zinc-blende Si<sub>0.5</sub>Ge<sub>0.5</sub> (space group F-43m), (110) surface plane, 9.8 Å film, hydrogen-capped by DFT (r2SCAN) => distance between the slab's top and bottom atomic planes, not counting H 7.801 angstrom, shortest distance between non-H atoms 2.389 angstrom
tetragonal bismuth oxyselenide (space group I4/mmm), (101) surface plane, 3.7 Å film by DFT (LDA) => electron affinity χ 3.84 eV
trigonal titanium molybdenum carbide TiMoC (space group P3m1), (11-20) surface plane, 4.5 Å film by DFT (LDA) => work function Φ 3.83 eV
orthorhombic osmium platinum oxide OsPtO<sub>4</sub> (space group Cmmm) by DFT (PBE) => frequency of the lowest Γ-point optical mode (negative values denote imaginary frequencies) 23.81 cm^-1
beta-silicon nitride (space group P6<sub>3</sub>/m), (0001) surface plane, 7.3 Å film by PBE0@PBE => IP 7.06 eV
rhombohedral CdCaC<sub>2</sub>O<sub>6</sub> (space group R-3) by DFT (PBE) (remark: doubtful: it includes the strain energy of another functional's geometry) => enthalpy of formation -1.83 eV per atom
monoclinic ordered Hf<sub>0.25</sub>Ti<sub>0.75</sub>O<sub>2</sub> (space group Cm), N<sub>O</sub> (site 2 of 8), 4.17% N by DFT (PBEsol) => cell parameter a 12.56 angstrom, b-axis lattice constant 3.834 angstrom, lattice constant c 8.744 angstrom, average distance from the impurity site to the 2 nearest atoms 1.920 angstrom, relative variation of the volume per atom 0.409 %
cubic intermetallic Mg<sub>2</sub>AgZn (space group Fm-3m), Mg<sub>Ag</sub><sup>0</sup>, 32-atom cell, from the pure elements by PBE+D3(BJ) (remark: doubtful: it includes the strain energy of another functional's geometry) => energy of formation 0.60 eV
ZrTiO4 (space group C2/m), (100) surface, 18.2 Å film by DFT (PBEsol) => ⟨d<sub>NN</sub>⟩ 1.908 angstrom, film thickness (nucleus to nucleus) 16.65 angstrom, smallest interatomic separation 1.801 angstrom
triclinic SnGeSi (space group P1), In<sub>Sn</sub> (next to 3 Ge and 1 Si), 1 in 8 by DFT (PBEsol) => calculated E<sub>LUMO</sub> − E<sub>HOMO</sub> 0.000 eV
trigonal Hf<sub>3</sub>CN<sub>2</sub> (space group P-3m1), V<sub>Hf</sub><sup>0</sup> (next to 6 N), 24-atom cell, from the pure elements by WC (remark: doubtful: it includes the strain energy of another functional's geometry) => energy of formation 3.23 eV
monoclinic scandium aluminum indium nitride ScAl<sub>2</sub>In<sub>3</sub>N<sub>6</sub> (space group C2/m), (010) surface plane, 4.7 Å film by vdW-DF2 (remark: doubtful: it includes the strain energy of another functional's geometry) => E<sub>surf</sub> 1.68 J/m^2